First-principles data

At the GGA-PBE level, BiCuSCl₂ in Cmcm, #63 shows a total magnetic moment per atom of 0.00 μB per atom.

According to r2SCAN+D4, C₅H₇S₂Br in P1̄, #2 has a total magnetic moment per atom of 0.00 μB per atom.

At the r²SCAN level, LiRhTiO₄ in Pmc2₁, #26 shows a total magnetic moment per atom of 0.00 μB per atom.

According to r²SCAN, Nd3Pt3Bi4 in R3m (remark: 4f moments left out; the magnetic order is undecided) has a total magnetic moment per atom of 0.07 μB per atom.

According to r2SCAN+rVV10, GeSb4Te4 in P-3m1 has a total magnetic moment per atom of 0.00 μB per atom.

According to HSE, Na₃LiRe₄O₁₆ in P4̄3m, #215 has a total magnetic moment per atom of 0.00 μB per atom.

At the GGA-PBE level, PbGeTeSe in Pmn2₁, #31 shows a total magnetic moment per atom of 0.00 μB per atom.

According to GGA-PBE, FeNiSi₂ in P2₁, #4 has a total magnetic moment per atom of 0.00 μB per atom.

According to r2SCAN+rVV10, La₃SbO₃F₃ in R3m, #160 has a total magnetic moment per atom of 0.00 μB per atom.

At the r²SCAN level, MgFeS₂ in R3̄m, #166 shows a total magnetic moment per atom of 0.00 μB per atom.

At the r²SCAN level, CdCr₂SeS₃ in Imm2, #44 shows a total magnetic moment per atom of 0.86 μB per atom.

According to PBE0, LuScF₆ in Fm3̄m, #225 has a total magnetic moment per atom of 0.00 μB per atom.

According to r2SCAN+rVV10, MgSO3·5H2O in Cm has a total magnetic moment per atom of 0.00 μB per atom.

At the r²SCAN level, cubic K₂SnBr₆ in Fm3̄m, #225 shows a total magnetic moment per atom of 0.00 μB per atom.

According to r²SCAN, BaGaRuO₅ in C2/c, #15 has a total magnetic moment per atom of 0.00 μB per atom.

At the r2SCAN+rVV10 level, TlVO₂F₂ in P2₁/m, #11 shows a total magnetic moment per atom of 0.00 μB per atom.

According to r2SCAN+U, Sr₄MnO₅ in P2₁/m, #11 has a total magnetic moment per atom of 0.00 μB per atom.

According to r2SCANh, Cs₂PtAu₂(CN)₄ in C2/m, #12 has a total magnetic moment per atom of 0.00 μB per atom.

According to r²SCAN, LaIrSi in P2₁3, #198 has a total magnetic moment per atom of 0.00 μB per atom.

At the r²SCAN level, YOs₃B₂ in P6/mmm, #191 shows a total magnetic moment per atom of 0.00 μB per atom.

According to r2SCAN+rVV10, Rb₂PdS₆ in C2/m, #12 has a total magnetic moment per atom of 0.00 μB per atom.

At the r2SCAN+U level, SrCrRhO4 in P21/m shows a total magnetic moment per atom of 0.00 μB per atom.

According to r2SCAN+rVV10, Sr₂(SO₄)₂·H₂O in P3₁21, #152 has a total magnetic moment per atom of 0.00 μB per atom.

According to r²SCAN, Ca₅Al₂S₈ in P4̄, #81 has a total magnetic moment per atom of 0.00 μB per atom.

At the r²SCAN level, Ti2H in Pn-3m shows a total magnetic moment per atom of 0.00 μB per atom.

According to r²SCAN, K₂PtSbAs in P2₁, #4 has a total magnetic moment per atom of 0.00 μB per atom.

At the r²SCAN level, Y₃Pt₂AgIn₃ in P6̄2m, #189 shows a total magnetic moment per atom of 0.00 μB per atom.

At the HSE level, CsIr(PO₄)₂ in C2/m, #12 shows a total magnetic moment per atom of 0.00 μB per atom.

At the r²SCAN level, NiAs-type PtPb shows a total magnetic moment per atom of 0.00 μB per atom.

At the r²SCAN level, ThFeH₈ in Amm2, #38 shows a total magnetic moment per atom of 0.00 μB per atom.

According to r2SCAN+rVV10, AuI2Cl in Cm has a total magnetic moment per atom of 0.00 μB per atom.

At the GGA-PBE level, KLu₃O₅ in Cmcm, #63 shows a total magnetic moment per atom of 0.00 μB per atom.